Computed values

Within B3LYP-D4/C-PCM with no outer waters, [Al(HP$_2$O$_7$)(OH)(H$_2$O)$_3$]- in aqueous media (octahedral, singlet, ligand bound by 2 phosphoryl O, protonated at phosphoryl O; ligand, in any protonation state: pyrophosphate) is found to have a highest harmonic vibrational frequency of 3832 cm⁻¹. Within harmonic transition-state theory on optB88-vdW//rev-vdW-DF2, surface decomposition of Ta(CH$_3$)$_2$Cl* to Ta(CH$_3$)$_2$* + Cl* on the Si termination of TaSi$_2$(10$\bar{1}$2) (remark: the same calculation in rev-vdW-DF2 missed its lab check on barriers; the surface itself rearranges) is found to have a decadic logarithm of the forward rate coefficient in s⁻¹ at 200 °C of 6.8, a decadic logarithm of the forward rate coefficient in s⁻¹ at 300 °C of 8.0 and a decadic logarithm of the forward rate coefficient in s⁻¹ at 400 °C of 8.8.